* 2H-WS2:I (P63/mmc, 6.25% S-site substitution, [I] = 2.3×10²¹ cm⁻³), layered bulk, periodic dopants (q = 0), undoped r2SCAN+rVV10 cell, w/o SOC: LAK on r²SCAN+rVV10 geometries (remark: the same calculation in HSE06 missed its lab check; the sampled k-points may miss some valleys) optical mass of the pristine host at the same free-electron density with compensating jellium 0.643 m_e, Drude plasma frequency of the pristine host with the same electron concentration and a uniform compensating background 2.22 eV
* YAG (Y3Al5O12) (space group Ia-3d, No. 230), substitutional Ir impurity at the Al site, site 16a, first coordination shell 6 × O, average site–O distance 1.92 Å: DFT-r2SCAN QTAIM charge of the Ir atom with the defect in the +3 charge state 2.34 e, QTAIM charge of the Ir atom with the defect in the +2 charge state 2.11 e, QTAIM charge of the Ir atom with the defect in the +1 charge state 1.81 e, QTAIM charge of the Ir atom with the defect in the 0 charge state 1.41 e, QTAIM charge of the Ir atom with the defect in the -2 charge state 0.41 e, QTAIM charge of the Ir atom with the defect in the -4 charge state -0.78 e
* transition state for N penetration into the Al-terminated Al3Ti(110) surface, N coverage 10.0 nm⁻² (7 per cell), least strongly bound atom between its lowest-energy surface and subsurface (depth ≤ 2.15 Å) sites, others stay on the surface: rev-vdW-DF2 (remark: the layer reconstructs the surface, and other reconstructions may be lower; the highest saddle may be that of a move along the surface; the saddle leads to a state with a displaced host atom) N local-mode frequency, lower of two normal to the migration path, host frozen 262 cm-1, N local vibrational mode (LVM) frequency, higher of two normal to the migration path, host frozen 816 cm-1
* V_O+F near the interface of the HfO2/SiO2/Si(001) stack, 0.1 Å deep in a-SiO2 from interface 1 (top (001) surface of Si): DFT-HSE06 (remark: one site in one model) total spin moment in charge state -1 0.00 Bohr magnetons, nearest-neighbor distance of the F atom, to Si, charge state -1 1.729 Å, Q(F) from IAO analysis, charge state -1 -0.60 e
* pristine (111) facet of Al, ordered monolayer of the carboxylic acid C9H18O2 (R-COOH → RCOO* + ½ H2, R = octyl), coverage 4.15 molecules nm⁻², 2 per surface cell: rev-vdW-DF2 (remark: this kind of calculation missed its lab check; such tilts were far too large) average cant angle of the tails, measured from the surface normal 43.5 °
* OH-terminated 4H-SiC(0001) (one OH per surface Si atom), band of the Si-O stretch of OH bonded to Si (the lower in wavenumber of 2 such; 11 modes per cell), 1.0 nm² per periodic cell: rev-vdW-DF2 (remark: an idealized termination) harmonic vibrational frequency (intensity-weighted average) 819 cm-1
* WSi2 (space group I4/mmm, No. 139), H hopping between interstitial positions: DFT-r2SCAN (remark: not checked against measurements) activation barrier for 3D migration neglecting zero-point vibrational energy 0.73 eV, activation barrier for 3D migration including zero-point vibrational energy 0.69 eV
* InP, substitutional Na impurity at the In site, charge -1, spin 1/2, about C3v symmetry, nucleus: In with 4 P at 2.55 to 2.56 Å, 4.52 Å from the atom with the most spin, mean of 3 alike: PBEsol on HSE06 geometries (remark: the isotropic part lacks core polarization) ¹¹⁵In isotropic hyperfine constant -15.3 MHz, ¹¹⁵In dipolar hyperfine coupling T (A∥ = A_iso + 2T) -0.41 MHz
* an O vacancy with added Cl near the interface of amorphous HfO2 on amorphous SiO2, 1.2 Å into the amorphous HfO2 from interface 1: HISS (remark: one site in one model; a metastable level in HSE06; the glass itself may hold the carrier; the same calculation in HSE06 missed its lab check) 0/-1 trap level above the valence band edge of amorphous HfO2 5.40 eV
* gaseous AsO(OH), name: hydroxooxoarsenic: binary-encounter-Bethe (BEB) theory on G0W0 levels//ωB97X-D3(BJ) (remark: not checked against measurements) electron impact energy at maximum σ_ion 84 eV
* a-In–Ga–Zn–O with cation ratio In:Ga:Zn = 3:2:1, Ga atom (bonded to 4 O at 1.83 to 1.89 Å) (the lower in coupling of 2 such), pristine, quenched model 7: HSE06 on r²SCAN geometries (remark: such values missed their lab check; a learned potential made the glass) C_Q (e²qQ/h) of ⁷¹Ga -14.3 MHz
* tetragonal (P42/nmc) HfO2 with Ca on 6.25% of the cation sites and compensating vacancies on 3.12% of the O sites, clamped to the polar phase's (001) plane at -2% biaxial strain, in its own lowest orientation, one quasi-random Hf30Ca2O62 cell: HSE06 on r²SCAN+rVV10 geometries (remark: not checked against measurements; the tetragonal cell is distorted, and is tetragonal only on average) calculated electronic band gap (counting any defect levels) 5.7 eV